[HSE06] tetragonal CdAg2GeS4 (space group I-42m, tetragonal), neutral S-site vacancy, 32-atom cell, μ_i = μ_i(pure element) (remark: doubtful: it includes the strain energy of another functional's geometry): E_f = 1.99 eV
[r2SCAN] Ag2Al (space group C2/c), (100) surface, 14.2 Å film: average nearest-neighbour interatomic distance = 2.724 Å, slab thickness between the outermost nuclei = 12.88 Å, shortest interatomic distance = 2.670 Å
[MACE-MPA-0 (machine-learned potential)] triclinic Au4Ni4YLa5 (space group P-1, triclinic): polycrystalline transverse sound velocity = 1.456 km s⁻¹, Debye temperature (elastic) = 169.5 K
[HSE06] orthorhombic Zn2BeS3 (space group Imm2, orthorhombic), (010) surface, film 21.9 angstroms in thickness: surface energy σ = 0.51 J/m2
[r2SCAN] tetragonal Al11Ti5 (space group P4mm, tetragonal): unit-cell parameter a = 3.908 Å, lattice constant c = 16.42 Å
[PBEsol] orthorhombic CdBe2Se3 (space group Fdd2, orthorhombic), (010) surface, film 17.4 angstroms in thickness: valence band maximum below the vacuum level = 5.71 eV
[PBEsol] monoclinic PtCa2Ge2 (space group C2/m, monoclinic), neutral Ge-on-Pt antisite defect, 30-atom cell, μ_i = μ_i(pure element): E_f = 1.42 eV
[HSEsol] tetragonal Ca2KCsSb2 (space group P4mm, tetragonal): computed E_gap = 2.01 eV
[r2SCAN] CsCl-type AlIr, Sc atom occupying an Ir lattice site, on 1 of 16 sublattice sites: unit-cell parameter a = 3.013 Å, mean distance between the dopant and its 8 nearest neighbours = 2.710 Å, volume change per atom = 2.042 %
[PBEsol+U] MgZn2NiO4 (space group Cmmm): largest local spin magnetic moment μ_spin = 1.743 μB, mixing energy relative to Mg3NiO4 and Zn3NiO4 in the Cmmm structure = -4.191 meV/atom
[HISS] monoclinic PtCo8RhNi (space group Cm, monoclinic) (remark: doubtful: the run may have ended in a false, metastable or unconverged electronic or spin state): mean density of states in a window of roughly ±0.4 eV centred on E_F = 0.246 states/eV per atom, spin polarisation of the electronic states near the Fermi level = -16.23 %, largest local spin magnetic moment μ_spin = 2.370 μB
[r2SCAN+rVV10] IrIn6 (space group P4/mmm), Ag substituting for Ir, 1 in 4: mean density of states in a window of roughly ±0.4 eV centred on E_F = 0.445 states/eV per atom
[WC] MgZnSe2 (space group P3m1), Sb substituting for Se (next to 1 Mg and 3 Zn), 1 in 18 (remark: doubtful: the moment doesn't fit the electron count, so bands are partly filled on this k-mesh): total spin magnetic moment of the cell = 0.610 μB, largest local spin magnetic moment μ_spin = 0.115 μB
[HSE06] Y3In3SeS5 (space group Cm) (remark: doubtful: it includes the strain energy of another functional's geometry): mixing energy relative to YInSe2 and YInS2 in the R3m structure = -0.188 meV/atom
[vdW-DF3-opt1] orthorhombic PtCoNb2Ge2 (space group Pmc21, orthorhombic): computed E_gap = 0.00 eV
[r2SCAN+SOC] tetragonal NbCs2Cl4I2 (space group I4/mmm, tetragonal): computed E_gap = 0.00 eV